r2SCAN gives the (11-20) face of Ca3N2 (tricalcium dinitride) in P-3m1, No. 164 (film thickness 9.6 Å) a surface energy per unit area of 1.06 J m-2.

PET-OMAD-S (machine-learned potential) predicts that Zr on the Bi site in Cu3BiSe4 in I-42m, No. 121 (1/4 substitution) has a substitution energy E_sub of -2.38 eV.